PET-OMAD-S (machine-learned potential) run on NbW5Ta2 (I4/mmm) (remark: without LO-TO splitting) finished: highest-frequency Γ mode without LO–TO splitting = 244 cm^-1
r2SCAN run on LiIO3 (P63), -0.8% biaxial strain in the (0001) plane (remark: without LO-TO splitting) finished: highest-frequency Γ mode without LO–TO splitting = 818 cm^-1; vs measured: unstrained LiIO3 (P63): highest zone-centre phonon 848 cm⁻¹ (single crystal, E1 polar mode, Raman)
HSE06+D3 run on SrO4I2 (Ccce) (remark: without LO-TO splitting) finished: highest-frequency Γ mode without LO–TO splitting = 764 cm^-1
MACE-MPA-0 (machine-learned potential) run on Cu2Sb-type MnAlGe (remark: without LO-TO splitting) finished: highest-frequency Γ mode without LO–TO splitting = 297 cm^-1
r2SCAN run on MgTiCu4 (Cmmm), on the lattice of MgTiAu4 (remark: without LO-TO splitting) finished: highest-frequency Γ mode without LO–TO splitting = 215 cm^-1
r2SCAN run on EuLaPt2Zn2 (P-3m1) (remark: without LO-TO splitting) finished: highest-frequency Γ mode without LO–TO splitting = 192 cm^-1
PET-MAD-S 1.6+D3(BJ) (machine-learned potential) run on MgZn2S2Te (P3m1) (remark: without LO-TO splitting) finished: highest-frequency Γ mode without LO–TO splitting = 358 cm^-1
SevenNet-0 (machine-learned potential) run on WRu2Ni (I4/mmm) (remark: without LO-TO splitting) finished: highest-frequency Γ mode without LO–TO splitting = 178 cm^-1
r2SCAN run on Ga3BP4 (Amm2) (remark: without LO-TO splitting) finished: highest-frequency Γ mode without LO–TO splitting = 610 cm^-1
r2SCAN run on ScLaPt2Al2 (P-3m1), at p = 4 GPa (remark: without LO-TO splitting) finished: highest-frequency Γ mode without LO–TO splitting = 345 cm^-1
r2SCAN run on ordered CsLaS0.5Se1.5 (P3m1), biaxial ε∥ = +0.75%, (0001) plane (remark: without LO-TO splitting) finished: highest-frequency Γ mode without LO–TO splitting = 228 cm^-1
PET-MAD-S 1.6 (machine-learned potential) run on K3NaN4I2 (Cm) (remark: without LO-TO splitting) finished: highest-frequency Γ mode without LO–TO splitting = 1926 cm^-1
MACE-MPA-0 (machine-learned potential) run on SrCaLa2Cu (P4/mmm) (remark: without LO-TO splitting) finished: highest-frequency Γ mode without LO–TO splitting = 201 cm^-1
rVV10 run on TaB2F8 (C2/m), on the lattice of VB2F8 (remark: without LO-TO splitting) finished: highest-frequency Γ mode without LO–TO splitting = 1208 cm^-1
r2SCAN run on Ga3N2P (P31m) (remark: without LO-TO splitting) finished: highest-frequency Γ mode without LO–TO splitting = 642 cm^-1
r2SCAN+D3(BJ) run on ordered Hf0.25Zr0.75Se1.5Te0.5 (P3m1), biaxial ε∥ = +1.5%, (0001) plane (remark: without LO-TO splitting) finished: highest-frequency Γ mode without LO–TO splitting = 250 cm^-1